Crystal  Functional  Remark  Result
a-Ge13S64Se23  r2SCAN with HSE06's shift  a learned potential made the glass; this method failed a lab check: Tauc gap, between like materials  computed Tauc gap 2.128 eV
a-Al0.36B0.29Ba0.18Y0.17O1.41  r2SCAN with HSE06's shift  a learned potential made the glass  computed Tauc gap 6.013 eV; refractive index at 633 nm 1.702
amorphous Si15Ge12Se73  r2SCAN with HSE06's shift  a learned potential made the glass; this method failed a lab check: Tauc gap, between like materials  computed Tauc gap 1.600 eV
a-B0.61Si0.39O1.695  r2SCAN with HSE06's shift  a learned potential made the glass  computed Tauc gap 8.096 eV; refractive index at 633 nm 1.454
a-Ge37S36Sb27  r2SCAN with HSE06's shift  a learned potential made the glass; this method failed a lab check: Tauc gap, between like materials  computed Tauc gap 0.667 eV
a-Si0.77P0.23O2.115  r2SCAN with HSE06's shift  a learned potential made the glass  computed Tauc gap 7.883 eV; refractive index at 633 nm 1.489
a-Hf0.52Zr0.24Ta0.15Al0.09O2.03  r2SCAN with HSE06's shift  a learned potential made the glass  computed Tauc gap 4.975 eV; refractive index at 633 nm 2.107
a-Sb59Se35Sn6  r2SCAN with HSE06's shift  a learned potential made the glass; this method failed a lab check: Tauc gap, between like materials  computed Tauc gap 0.341 eV
a-Si0.5Ca0.27B0.14Y0.09OxNy (N/(N+O) = 0.39)  r2SCAN with HSE06's shift  a learned potential made the glass  computed Tauc gap 4.963 eV; refractive index at 633 nm 1.792
a-Si0.74Al0.19Sr0.07OxNy (N/(N+O) = 0.43)  r2SCAN with HSE06's shift  a learned potential made the glass  computed Tauc gap 5.010 eV; refractive index at 633 nm 1.766
a-Hf0.82La0.12Y0.06O1.91  r2SCAN with HSE06's shift  a learned potential made the glass  computed Tauc gap 5.460 eV; refractive index at 633 nm 2.080
a-Sn0.77In0.23O1.885  r2SCAN with HSE06's shift  a learned potential made the glass  computed Tauc gap 2.145 eV; refractive index at 633 nm 2.092